Computed values

Q: What does PET-OMat-S (machine-learned potential) give for a neutral missing Au atom (v(Au)) in A15 Zr3Au [Pm-3n] (32-atom simulation cell, Zr-rich chemical potentials)?
A: The formation enthalpy is 2.24 eV.

Task: estimate the PBE+D3(BJ) result for a 2D slab of Li2TeO3 [C2/c] (2L).
Answer: average distance from each atom to its closest neighbor 1.902 Å, distance between the outermost atomic planes 10.88 Å and mean layer spacing 6.498 Å

Task: estimate the DFT-r2SCAN result for a neutral As vacancy (site 1 of 6) in InAlAs2 [P1] (24-atom cell) (remark: doubtful: the moment doesn't fit the electron count, so bands are partly filled on this k-mesh).
Answer: M_tot per cell 0.887 μ_B and largest single-site spin moment (m_max) 0.078 μ_B

Task: estimate the DFT-PBEsol result for neutral Al on the In site (Al(In)) (next to 4 P) in In3Al3P4As2 [Cm] (supercell size: 36 atoms).
Answer: mean radial displacement of the defect's first coordination shell (positive outward) -0.136 Å and maximum host-atom displacement 0.140 Å